{"compound": "CsAgPb₂Cl₇", "space_group": "I4̄m2", "method": "r2SCAN+rVV10", "colour CIELAB (L*)": 38, "colour CIELAB (a*)": 2, "colour CIELAB (b*)": -3, "colour CIELAB (C*)": 3}
{"compound": "La₂Ag₃", "space_group": "Fdd2", "method": "r²SCAN", "colour CIELAB (L*)": 83, "colour CIELAB (a*)": 0.00, "colour CIELAB (b*)": 7, "colour CIELAB (C*)": 7}
{"compound": "Rh₃Ir", "space_group": "P4/mmm", "method": "r²SCAN", "colour CIELAB (L*)": 92, "colour CIELAB (a*)": -1, "colour CIELAB (b*)": 3, "colour CIELAB (C*)": 3}
{"compound": "Sc₈Ru₂Au", "space_group": "Imm2", "method": "r²SCAN", "colour CIELAB (L*)": 76, "colour CIELAB (a*)": 1, "colour CIELAB (b*)": 2, "colour CIELAB (C*)": 2}
{"compound": "PtAu", "space_group": "R3̄m", "method": "r²SCAN", "colour CIELAB (L*)": 85, "colour CIELAB (a*)": 1, "colour CIELAB (b*)": 5, "colour CIELAB (C*)": 5}
{"compound": "ZrNbNiP", "space_group": "P2₁/m", "method": "r²SCAN", "colour CIELAB (L*)": 74, "colour CIELAB (a*)": 1, "colour CIELAB (b*)": -3, "colour CIELAB (C*)": 3}
{"compound": "Ni₃CuGa₂", "space_group": "P3̄m1", "method": "r²SCAN", "colour CIELAB (L*)": 77, "colour CIELAB (a*)": 0.00, "colour CIELAB (b*)": 12, "colour CIELAB (C*)": 12}
{"compound": "Mg₂Au₂In", "space_group": "P4/mbm", "method": "r²SCAN", "colour CIELAB (L*)": 93, "colour CIELAB (a*)": -1, "colour CIELAB (b*)": 0.00, "colour CIELAB (C*)": 1}